[r2SCAN] FePd₃ (R3̄m, #166), (112̄0) surface, 6.8 Å film: surface formation energy = 1.81 J m⁻²
[MS0] Cd3HgS4 (P-43m), Al substituting for Hg, 1 in 4 (remark: doubtful): substitution energy = -1.66 eV